Simulation summary

α-aluminum oxide in R-3c, pair made of Y incorporated on the Al sublattice and an O self-interstitial, charge -1, spin 1/2, about C1 symmetry, nucleus: Y with 7 O at 2.09 to 2.30 Å, part of the defect, 3.87 Å from the atom with the most spin; DD-PBE0 on HSE06 geometries (remark: this charge is never the stable one; the isotropic part lacks core polarization); isotropic part of the ⁸⁹Y hyperfine tensor -9.56 MHz; anisotropic ⁸⁹Y hyperfine parameter b (A∥ = a + 2b) -2.22 MHz